rock-salt tin monophosphide
functional: r2SCAN
remark: doubtful: it includes the strain energy of another functional's geometry
total energy with respect to the I4mm structure: 5.31 meV per atom